YCo6P4 in P-6m2 by r2SCAN → shear modulus 106 GPa, Young's modulus 271 GPa
MnP-type PtGe by r2SCAN+rVV10 → shear modulus 66 GPa, Young's modulus 175 GPa
Ba24Sr7MnO32 (barium strontium manganese oxide) in R3m, rhombohedral by r2SCAN → shear modulus 31 GPa, Young's modulus 81 GPa
Sr5Ge3 (strontium germanide) in I4/mcm, tetragonal by r2SCAN → shear modulus 23 GPa, Young's modulus 55 GPa
Co3In7 intermetallic in Im-3m, cubic by r2SCAN → shear modulus 43 GPa, Young's modulus 109 GPa
FeCd15Sn16As24P8 in P1, triclinic by r2SCAN+rVV10 → shear modulus 26 GPa, Young's modulus 69 GPa
SrDyCuSe3 (strontium dysprosium copper selenide) in Pnma, orthorhombic by r2SCAN → shear modulus 27 GPa, Young's modulus 70 GPa
LiAg5Cd4 intermetallic in P-1, triclinic by r2SCAN → shear modulus 23 GPa, Young's modulus 63 GPa
SrPtSb (strontium platinum antimonide) in P-6m2, hexagonal by r2SCAN → shear modulus 27 GPa, Young's modulus 72 GPa
Ti3Co4Ga intermetallic in R-3m, rhombohedral by PBEsol → shear modulus 89 GPa, Young's modulus 230 GPa
W2MnB2 (tungsten manganese boride) in P4/mbm, tetragonal by r2SCAN → shear modulus 207 GPa, Young's modulus 510 GPa
TiGe4O10 in P-1, triclinic by r2SCAN → shear modulus 141 GPa, Young's modulus 355 GPa